First-principles data

[HSE06 (relaxed in HSE06)] substitutional nitrogen impurity (N_O) in amorphous InGaZnO4, at the oxygen site whose three bonds to indium measured 2.05, 2.06 and 2.12 Å before defect formation (remark: a learned potential made the glass; not checked against measurements, and a related check on crystals missed; one site in one model; includes a lasting rearrangement of the glass): transition level below conduction band (+1/0) = 1.17 eV, transition level above valence band (+1/-1) = 1.53 eV, transition level above valence band (+1/0) = 1.27 eV